Simulation summary

At the r²SCAN level, a neutral Rb vacancy in RbK3Cu2As2 (space group Pm) (32-atom cell) (remark: doubtful: the moment doesn't fit the electron count, so bands are partly filled on this k-mesh) shows a net spin moment of the cell of 0.534 μB and a largest spin moment on one atom of 0.056 μB.